DFT results

Formula & Space group & Method & Result \\
\hline
CeAuSn & P63mc, no. 186 & r²SCAN & EFG tensor eigenvalue Vzz for Au 9.78 ×10²¹ V/m²; quadrupole asymmetry parameter for gold 0.00; magnitude of the Au quadrupole coupling constant 129 MHz; maximum gold nuclear quadrupole resonance (NQR) frequency 64.7 MHz \\
TiRhIr2Al4 & R-3m, no. 166 & r²SCAN & EFG tensor eigenvalue Vzz for Ir 1.75 ×10²¹ V/m²; quadrupole asymmetry parameter for iridium 0.52; magnitude of the Ir quadrupole coupling constant 34.6 MHz; maximum iridium nuclear quadrupole resonance (NQR) frequency 18.0 MHz \\